Calculated properties

LAK on r²SCAN geometries predicts that a Ga atom (neighbours O at 1.85, 1.86, 1.89 and 2.10 Å; nearest metal Ga at 2.86 Å; 1.85 Å from the defect) with the most spin in its sphere at an O vacancy (charge +1; the missing O was bonded to 1 In, 1 Ga and 2 Zn; nearest metals Ga at 1.8 Å, Zn at 2.0 Å, In at 2.3 Å, Zn at 2.6 Å and Ga at 3.5 Å) in amorphous InGaZnO4 with a low mass density of 5.53 g cm⁻³ (remark: not checked against measurements; a learned potential made the glass; the isotropic part lacks core polarization; this form is never the stable one in HSE06) has an isotropic ⁶⁹Ga hyperfine interaction A_iso of 824 MHz, a smallest-magnitude principal value of the ⁶⁹Ga hyperfine tensor of 791 MHz, a gallium-69 principal hyperfine parameter A of intermediate magnitude of 793 MHz and a largest-magnitude ⁶⁹Ga A-tensor principal component of 888 MHz.

LAK on r²SCAN geometries predicts that a Ga atom (neighbours O at 1.82, 1.84, 1.86 and 1.97 Å; nearest metal Ga at 3.08 Å; 4.47 Å from the defect) at an O vacancy holding one H (charge 0; as H on metal; the missing O was bonded to 3 Ga; nearest metals Ga at 1.8 Å, Ga at 2.0 Å, Ga at 2.1 Å, Ga at 3.2 Å and Ga at 3.4 Å) in amorphous gallium-zinc oxide (5:1 Ga:Zn) (remark: not checked against measurements; a learned potential made the glass; it may ionize in a larger cell; the isotropic part lacks core polarization; this form is never the stable one in HSE06) has an isotropic ⁶⁹Ga hyperfine interaction A_iso of 196 MHz, a smallest-magnitude principal value of the ⁶⁹Ga hyperfine tensor of 193 MHz, a gallium-69 principal hyperfine parameter A of intermediate magnitude of 193 MHz and a largest-magnitude ⁶⁹Ga A-tensor principal component of 203 MHz.

r2SCAN meta-GGA gives a Ga atom (neighbours O at 1.87, 1.88, 1.89, 1.99 and 2.12 Å; nearest metal Zn at 2.88 Å; 2.62 Å from the defect) at interstitial H (charge 0; as H on metal; nearest metals Zn at 2.0 Å, Ga at 2.1 Å, Ga at 2.6 Å, Ga at 2.9 Å and Ga at 3.2 Å) in amorphous phase of In-Ga-Zn-O with 1:4:1 cation stoichiometry (remark: a learned potential made the glass; this method's Ga and In couplings were 30 to 70% too small in two measured radicals; the isotropic part lacks core polarization; this form is never the stable one in HSE06) an isotropic ⁶⁹Ga hyperfine interaction A_iso of -30.1 MHz, a smallest-magnitude principal value of the ⁶⁹Ga hyperfine tensor of -29.6 MHz, a gallium-69 principal hyperfine parameter A of intermediate magnitude of -29.8 MHz and a largest-magnitude ⁶⁹Ga A-tensor principal component of -31.1 MHz.

LAK on r²SCAN geometries gives a Ga atom (neighbours O at 1.85, 1.87, 1.92, 2.01 and 2.07 Å; nearest metal Ga at 2.80 Å; 5.24 Å from the defect) at an O vacancy (charge +1; the missing O was bonded to 2 In, 1 Ga and 1 Zn; nearest metals In at 2.0 Å, In at 2.0 Å, Ga at 2.2 Å, Zn at 2.5 Å and Zn at 3.6 Å) in amorphous In-Ga-Zn oxide (In:Ga:Zn = 1:3:2) (remark: not checked against measurements; a learned potential made the glass; the isotropic part lacks core polarization; this form is never the stable one in HSE06) an isotropic ⁶⁹Ga hyperfine interaction A_iso of 45.5 MHz, a smallest-magnitude principal value of the ⁶⁹Ga hyperfine tensor of 43.6 MHz, a gallium-69 principal hyperfine parameter A of intermediate magnitude of 43.9 MHz and a largest-magnitude ⁶⁹Ga A-tensor principal component of 48.9 MHz.

HSE06 on r²SCAN geometries predicts that a Ga atom (neighbours O at 1.83, 1.83, 1.86 and 1.89 Å; nearest metal Zn at 2.74 Å; 4.77 Å from the defect) at an O vacancy (charge +1; the missing O was bonded to 2 Ga and 1 Zn; nearest metals Ga at 1.7 Å, Zn at 2.6 Å, Zn at 3.1 Å, Ga at 3.2 Å and Zn at 3.5 Å) in amorphous In-Ga-Zn oxide (In:Ga:Zn = 1:3:6) (remark: not checked against measurements; a learned potential made the glass; this method's Ga and In couplings were 30 to 70% too small in two measured radicals; the isotropic part lacks core polarization; this form is never the stable one in HSE06) has an isotropic ⁶⁹Ga hyperfine interaction A_iso of 79.7 MHz, a smallest-magnitude principal value of the ⁶⁹Ga hyperfine tensor of 77.0 MHz, a gallium-69 principal hyperfine parameter A of intermediate magnitude of 77.1 MHz and a largest-magnitude ⁶⁹Ga A-tensor principal component of 84.9 MHz.

r2SCAN meta-GGA predicts that a Ga atom (neighbours O at 1.82, 1.84, 1.84 and 1.87 Å; nearest metal Ga at 3.06 Å; 4.54 Å from the defect) at an O vacancy (charge +1; the missing O was bonded to 3 Ga; nearest metals Ga at 1.7 Å, Ga at 2.5 Å, Ga at 2.6 Å, Ga at 3.6 Å and Ga at 3.6 Å) in amorphous Ga2O3 (remark: not checked against measurements; a learned potential made the glass; this method's Ga and In couplings were 30 to 70% too small in two measured radicals; the isotropic part lacks core polarization; this form is never the stable one in HSE06) has an isotropic ⁶⁹Ga hyperfine interaction A_iso of 53.5 MHz, a smallest-magnitude principal value of the ⁶⁹Ga hyperfine tensor of 51.3 MHz, a gallium-69 principal hyperfine parameter A of intermediate magnitude of 51.8 MHz and a largest-magnitude ⁶⁹Ga A-tensor principal component of 57.3 MHz.

r2SCAN meta-GGA gives a Ga atom (neighbours O at 1.91, 1.92, 1.95, 2.02 and 2.06 Å; nearest metal Ga at 2.96 Å; 5.12 Å from the defect) at an O vacancy (charge +1; the missing O was bonded to 4 Ga; nearest metals Ga at 1.9 Å, Ga at 2.2 Å, Ga at 2.3 Å, Ga at 2.4 Å and Ga at 3.5 Å) in amorphous indium-gallium oxide (1:5 In:Ga) (remark: not checked against measurements; a learned potential made the glass; it may ionize in a larger cell; this method's Ga and In couplings were 30 to 70% too small in two measured radicals; the isotropic part lacks core polarization; this form is never the stable one in HSE06) an isotropic ⁶⁹Ga hyperfine interaction A_iso of 138 MHz, a smallest-magnitude principal value of the ⁶⁹Ga hyperfine tensor of 135 MHz, a gallium-69 principal hyperfine parameter A of intermediate magnitude of 136 MHz and a largest-magnitude ⁶⁹Ga A-tensor principal component of 142 MHz.

r2SCAN meta-GGA gives a Ga atom (neighbours O at 1.84, 1.90 and 1.92 Å; H at 1.57 Å; nearest metal Zn at 2.81 Å; 1.57 Å from the defect) at an O vacancy holding one H (charge 0; as H on metal; the missing O was bonded to 1 Ga and 2 Zn; nearest metals Ga at 1.6 Å, Zn at 2.1 Å, Zn at 2.9 Å, Zn at 3.1 Å and Zn at 3.5 Å) in amorphous gallium-zinc oxide (1:5 Ga:Zn) (remark: not checked against measurements; a learned potential made the glass; this method's Ga and In couplings were 30 to 70% too small in two measured radicals; the isotropic part lacks core polarization; this form is never the stable one in HSE06) an isotropic ⁶⁹Ga hyperfine interaction A_iso of 17.0 MHz, a smallest-magnitude principal value of the ⁶⁹Ga hyperfine tensor of 13.5 MHz, a gallium-69 principal hyperfine parameter A of intermediate magnitude of 13.8 MHz and a largest-magnitude ⁶⁹Ga A-tensor principal component of 23.8 MHz.

LAK on r²SCAN geometries gives a Ga atom (neighbours O at 1.83, 1.83, 1.85 and 1.85 Å; nearest metal Ga at 3.04 Å; 4.7 Å from the defect) at an O vacancy holding one H (charge 0; as H on metal; the missing O was bonded to 2 Ga and 1 Zn; nearest metals Ga at 1.6 Å, Ga at 2.0 Å, Zn at 2.2 Å, Ga at 3.3 Å and Ga at 3.5 Å) in amorphous gallium-zinc oxide (1:1 Ga:Zn) (remark: not checked against measurements; a learned potential made the glass; it may ionize in a larger cell; the isotropic part lacks core polarization; this form is never the stable one in HSE06) an isotropic ⁶⁹Ga hyperfine interaction A_iso of 88.0 MHz, a smallest-magnitude principal value of the ⁶⁹Ga hyperfine tensor of 86.0 MHz, a gallium-69 principal hyperfine parameter A of intermediate magnitude of 86.0 MHz and a largest-magnitude ⁶⁹Ga A-tensor principal component of 93.0 MHz.

LAK on r²SCAN geometries predicts that a Ga atom (neighbours O at 1.80, 1.85 and 1.86 Å; nearest metal Zn at 2.81 Å; 1.59 Å from the defect) with the most spin in its sphere at an O vacancy holding one H (charge 0; as H on metal; the missing O was bonded to 2 Ga and 1 Zn; nearest metals Ga at 1.6 Å, Zn at 2.1 Å, Ga at 2.3 Å, Ga at 3.1 Å and Zn at 3.1 Å) in amorphous phase of In-Ga-Zn-O with 1:2:1 cation stoichiometry (remark: not checked against measurements; a learned potential made the glass; the isotropic part lacks core polarization; this form is never the stable one in HSE06) has an isotropic ⁶⁹Ga hyperfine interaction A_iso of 1490 MHz, a smallest-magnitude principal value of the ⁶⁹Ga hyperfine tensor of 1413 MHz, a gallium-69 principal hyperfine parameter A of intermediate magnitude of 1416 MHz and a largest-magnitude ⁶⁹Ga A-tensor principal component of 1642 MHz.

LAK on r²SCAN geometries gives a Ga atom (neighbours O at 1.79, 1.86, 1.86 and 1.89 Å; nearest metal Ga at 3.10 Å; 3.91 Å from the defect) at an O vacancy (charge +1; the missing O was bonded to 3 Ga; nearest metals Ga at 1.6 Å, Ga at 1.9 Å, Ga at 2.2 Å, In at 3.2 Å and Ga at 3.7 Å) in amorphous indium-gallium oxide (1:2 In:Ga) (remark: not checked against measurements; a learned potential made the glass; the isotropic part lacks core polarization; this form is never the stable one in HSE06) an isotropic ⁶⁹Ga hyperfine interaction A_iso of 75.1 MHz, a smallest-magnitude principal value of the ⁶⁹Ga hyperfine tensor of 71.9 MHz, a gallium-69 principal hyperfine parameter A of intermediate magnitude of 72.1 MHz and a largest-magnitude ⁶⁹Ga A-tensor principal component of 81.4 MHz.